- monoclinic Ba<sub>3</sub>Ag<sub>2</sub>Ge<sub>4</sub> (No. 12): DFT-r2SCAN ρλ figure of merit along the worst transport axis 85.4 ×10⁻¹⁶ Ω m², transport spin polarisation 3 %